First-principles data

Within r2SCAN, Mg17GaAl11 (Cm, no. 8) is found to have a ρλ product along the least favorable axis of 20.1 ×10⁻¹⁶ Ω m².
Within r2SCAN, BaMg2Zn2 (I4/mmm, no. 139) is found to have a ρλ product along the least favorable axis of 15.5 ×10⁻¹⁶ Ω m².
Ca2Ga7Ge (P-4m2, no. 115) was studied in r2SCAN, where its ρλ product along the least favorable axis equals 82.5 ×10⁻¹⁶ Ω m².
Within r2SCAN, MgWNi6 (P4/mmm, no. 123) is found to have a ρλ product along the least favorable axis of 46.1 ×10⁻¹⁶ Ω m².
LaNiZn (C2/m) was studied in r2SCAN, where its ρλ product along the least favorable axis equals 26.7 ×10⁻¹⁶ Ω m².
Within r2SCAN, Ti6VGa5 (P2/m, no. 10) is found to have a ρλ product along the least favorable axis of 70.3 ×10⁻¹⁶ Ω m².
Within r2SCAN, EuIrSi3 (I4mm, no. 107) is found to have a ρλ product along the least favorable axis of 31.5 ×10⁻¹⁶ Ω m².
Within r2SCAN, Sc2Mg5Zr (Amm2, no. 38) is found to have a ρλ product along the least favorable axis of 38.1 ×10⁻¹⁶ Ω m².
CuAu4Al3 (I4/mmm, no. 139) was studied in r2SCAN, where its ρλ product along the least favorable axis equals 16.7 ×10⁻¹⁶ Ω m².
K2InAs2 (C2/m, no. 12) was studied in r²SCAN+rVV10, where its ρλ product along the least favorable axis equals 511 ×10⁻¹⁶ Ω m².
Within r2SCAN, Sr2Au3In4Bi (P-4m2, no. 115) is found to have a ρλ product along the least favorable axis of 48.0 ×10⁻¹⁶ Ω m².
Hf2NiSi2 (C2/m, no. 12) was studied in r2SCAN, where its ρλ product along the least favorable axis equals 23.4 ×10⁻¹⁶ Ω m².
Ti3NbNi12 (P4/mmm, no. 123) was studied in r2SCAN, where its ρλ product along the least favorable axis equals 35.7 ×10⁻¹⁶ Ω m².
Within r2SCAN, Y2Mn3Si5 (Cm, no. 8) is found to have a ρλ product along the least favorable axis of 76.2 ×10⁻¹⁶ Ω m² and a spin polarization of the current of -11 %.
Within r2SCAN, Ca2LaGa3 (Cmmm) is found to have a ρλ product along the least favorable axis of 23.0 ×10⁻¹⁶ Ω m².
CuNi3Se6 (R3, no. 146) was studied in r2SCAN, where its ρλ product along the least favorable axis equals 22.4 ×10⁻¹⁶ Ω m².